Simulation summary

SiN(CH3)2(ads) → N(CH3)2(ads) + Si(ads) on the Mo(321) surface
functional: optB88-vdW//rev-vdW-DF2
remark: not checked against measurements
reaction energy for separately adsorbed reactants and products: -0.85 eV

bare Cu(111), surface Cu atom (bonded to 9 Cu, and to Si of the adsorbate; level with the adsorbate-free surface's top heavy atom; Cu-Cu 2.48 to 2.55 Å, Cu-adsorbate Si 2.26 Å) beside reacted Si(nPr)Cl3 (split into C3H7Cl2Si (on Cu) and Cl (on Cu)), coverage 1.14 per nm²
functional: RPBE ΔSCF on r²SCAN+rVV10 geometries
remark: its lab check passed, but had no case like this; other products may be lower
Cu 2p3/2 binding energy (referenced to the Fermi level, calibrated to one measured line): 933.23 eV
ΔEB(Cu 2p3/2) relative to the substrate line: 0.42 eV